First-principles data

Sc3Rh2Au (P-3m1); DFT (LDA) (remark: doubtful: it includes the strain energy of another functional's geometry); ScRh–ScAu mixing energy (Pm-3m endmembers as reference): 54.32 meV/atom